CaZrPd4Bi2 (R-3m) was studied in LAK (remark: doubtful: it includes the strain energy of another functional's geometry), where its formation enthalpy equals -0.46 eV/atom.
Within SevenNet-l3i5 (machine-learned potential), RhCo (P3m1) is found to have a formation enthalpy of 0.06 eV/atom.
Within MACE-MPA-0 (machine-learned potential), tetragonal ScBiO2Se (I4mm, tetragonal) is found to have a formation enthalpy of -2.00 eV/atom.
Within PET-OMat-S (machine-learned potential), monoclinic ordered Mg0.75Hg0.25S0.5Se0.5 (Cm, monoclinic) is found to have a formation enthalpy of -1.04 eV/atom.
cubic MnIn2O4 (Fd-3m, cubic) was studied in DFT-PBEsol, where its formation enthalpy equals -1.57 eV/atom.
Within DFT (LDA), Au2Al (P63/mmc) (remark: doubtful: it includes the strain energy of another functional's geometry) is found to have a formation enthalpy of -0.31 eV/atom. In experiments on Au2Al (phase not stated), the formation enthalpy is -25 kcal/mol (298 K).
monoclinic ordered GeS0.25Se0.5Te0.25 (Cm, monoclinic) was studied in PBE+D2 (remark: doubtful: it includes the strain energy of another functional's geometry), where its formation enthalpy equals -0.21 eV/atom.
Within DFT (LDA), trigonal Ru3Ni2 (P-3m1, trigonal) (remark: doubtful: it includes the strain energy of another functional's geometry) is found to have a formation enthalpy of 0.66 eV/atom.
tetragonal Li6NBr3 (I4/m, tetragonal) was studied in PBEsol+D3(BJ), where its formation enthalpy equals -1.37 eV/atom.
Within PBE+D3(BJ), monoclinic NbW3S4Se4 (Pm, monoclinic) is found to have a formation enthalpy of -0.81 eV/atom.
CaFe2HfO6 (R32) was studied in DFT-PBE, where its formation enthalpy equals -2.12 eV/atom.
Within DFT (LDA), InCrF4 (P-43m) is found to have a formation enthalpy of -2.05 eV/atom.
MgCdGe2O4 (R3m) was studied in DFT-PBEsol, where its formation enthalpy equals -1.34 eV/atom.
LuSi (Cmcm) was studied in DFT (r2SCAN), where its formation enthalpy equals -0.86 eV/atom.
Within DFT-PBE, TiW2MoSi8 (Cmmm) (remark: doubtful: it includes the strain energy of another functional's geometry) is found to have a formation enthalpy of -0.40 eV/atom.
monoclinic ordered ZnS0.5Se0.5 (Cm, monoclinic) was studied in PET-OMAD-S (machine-learned potential), where its formation enthalpy equals -0.74 eV/atom.
monoclinic CaCdSi2O6 (C2/c, monoclinic) was studied in PBEsol+D3(BJ) (remark: doubtful: it includes the strain energy of another functional's geometry), where its formation enthalpy equals -2.61 eV/atom.
monoclinic ordered Bi2S1.5Te1.5 (C2/m, monoclinic) was studied in PET-OMAD-S (machine-learned potential) (remark: doubtful: it includes the strain energy of another functional's geometry), where its formation enthalpy equals -0.27 eV/atom.
orthorhombic Eu2Rh3Pb5 (Cmc21, orthorhombic) was studied in PBE+U, where its formation enthalpy equals -0.30 eV/atom.
Within DFT (r2SCAN), TaNb2CN2 (P-6m2) is found to have a formation enthalpy of -1.03 eV/atom.
Within DFT (LDA), GaPS2Te2 (C2) (remark: doubtful: it includes the strain energy of another functional's geometry) is found to have a formation enthalpy of -0.17 eV/atom.
monoclinic PtPdGeSi (Pm, monoclinic) was studied in PET-OMat-S (machine-learned potential), where its formation enthalpy equals -0.53 eV/atom.
L21 MnFe2Ge was studied in PET-OMat-S (machine-learned potential) (remark: not the ground state), where its formation enthalpy equals -0.14 eV/atom.
Within DFT-PBEsol, monoclinic Mn4FeNiB4 (C2/m, monoclinic) is found to have a formation enthalpy of -0.38 eV/atom.
tetragonal GeSb2Te4 (I-4m2, tetragonal) was studied in DFT (LDA) (remark: doubtful: it includes the strain energy of another functional's geometry), where its formation enthalpy equals 0.01 eV/atom. Measurements on GeSb2Te4 (layered tetradymite-like, R-3m) find a formation enthalpy of -79.14 kJ/mol (298 K, silver-saturated, extrapolated from 455-505 K, EMF of galvanic cells).
Within r2SCAN+rVV10, monoclinic ordered SnSe0.5Te1.5 (Pm, monoclinic) (remark: doubtful: it includes the strain energy of another functional's geometry) is found to have a formation enthalpy of -0.20 eV/atom.
Within DFT-PBEsol, orthorhombic MnCoPtNi (Pmmm, orthorhombic) is found to have a formation enthalpy of -0.12 eV/atom.
cubic TiPdZn2 (Fm-3m, cubic) was studied in DFT-PBEsol, where its formation enthalpy equals -0.41 eV/atom.
trigonal MnRu2CoGe2 (P3m1, trigonal) was studied in vdW-DF-cx (remark: doubtful: it includes the strain energy of another functional's geometry), where its formation enthalpy equals -0.22 eV/atom.
Within DFT-PBE, In2Ga3BSb6 (Pmm2) is found to have a formation enthalpy of 0.01 eV/atom.
Within PBE+U, orthorhombic Er2GdAl2 (Pnnm, orthorhombic) is found to have a formation enthalpy of -0.31 eV/atom.
trigonal TiSi3C4 (P3m1, trigonal) was studied in DFT-PBEsol, where its formation enthalpy equals -0.17 eV/atom.